Simulation summary

Within MS2, a sheet of Hf2VSe6 is found to have a work function of 5.84 eV. Within HSE06 hybrid DFT, BaTiO3 (Amm2) (under +1% of biaxial strain in the (001) plane) is found to have a calculated widest gap near the Fermi level of 3.506 eV and a calculated gap between filled and empty levels of 3.506 eV. Measurements on unstrained BaTiO3 (tetragonal, P4mm) find a band gap of 3.2 eV. Within DFT (PBEsol), the (100) surface plane of TiNiGe2 (No. 31) (3.9 Å thick) is found to have a mean distance to the nearest neighbour of 2.435 Å, a distance between the film's outermost nuclei of 2.802 Å and a shortest distance between two atoms of 2.397 Å. The (11-20) surface plane of In2PSb (No. 156) (8.7 Å thick) was studied in DFT (PBE), where its ionization potential equals 4.82 eV. The (110) surface of Na3Bi (Fm-3m) (10.8 Å film) was studied in DFT (PBEsol), where its surface energy equals 0.36 J/m². The neutral aluminum vacancy (site 3 of 4) in GaAl4P5 (No. 8) (30-atom cell, chemical potentials of the pure elements) was studied in PET-OMat-S (machine-learned potential), where its defect formation energy equals 5.15 eV. Within DFT (PBE), the (001) surface of KAgSiO3 (C2/c) (5.0 Å film) is found to have an ionization potential of 4.25 eV. Within DFT (PBE), MoRu (No. 187) is found to have a density of states within about 0.2 eV of the Fermi level of 0.924 states/eV per atom and a mean Fermi velocity of 4.934 10⁵ m/s.